* W2MoSi6 (100) [C2/m, monoclinic], thickness t = 11.8 Å: revPBE density of states within about 0.2 eV of the Fermi level 0.348 states/eV per atom
* iron ditelluride (FeTe2), slab cut parallel to the (010) plane, t ≈ 9 Å, outermost Te atoms replaced with Se: r2SCAN+rVV10 density of states within about 0.2 eV of the Fermi level 0.562 states/eV per atom, spin polarisation near the Fermi level 15.15 %, largest spin moment on one atom 2.460 μB
* Ti4C3N (11-20) [R-3m, rhombohedral], thickness t = 4.5 Å: r2SCAN meta-GGA density of states within about 0.2 eV of the Fermi level 0.450 states/eV per atom
* Cu [Fm-3m], (110) surface, 5.0 Å film: WC density of states within about 0.2 eV of the Fermi level 0.352 states/eV per atom
* ZrTiSi2 [Pmn21], (100) surface, 3.7 Å film: DFT (PBE) density of states within about 0.2 eV of the Fermi level 0.728 states/eV per atom
* pyrite-type platinum dibismuthide (001), thickness t = 6.7 Å: DFT (PBE) (remark: doubtful) density of states within about 0.2 eV of the Fermi level 0.303 states/eV per atom
* ThBiSe [P4/nmm, tetragonal]: DFT (PBEsol) density of states within about 0.2 eV of the Fermi level 0.503 states/eV per atom
* ZrTiNbN3 [Imm2], (010) surface, 8.9 Å film: DFT (PBEsol) density of states within about 0.2 eV of the Fermi level 0.499 states/eV per atom
* yttrium nickel borocarbide (YNi2B2C) [I4/mmm, tetragonal]: PBE+rVV10L density of states within about 0.2 eV of the Fermi level 0.493 states/eV per atom
* thorium digermanide (ThGe2) [I4_1/amd, tetragonal]: r2SCAN+SOC density of states within about 0.2 eV of the Fermi level 0.516 states/eV per atom
* silver (Ag), slab cut parallel to the (0001) plane, t ≈ 7 Å, outermost Ag atoms replaced with In: DFT-LDA (remark: doubtful) density of states within about 0.2 eV of the Fermi level 0.312 states/eV per atom
* CuZnS2 [Pmc21], (010) surface, 13.0 Å film: PBE+D3 density of states within about 0.2 eV of the Fermi level 0.713 states/eV per atom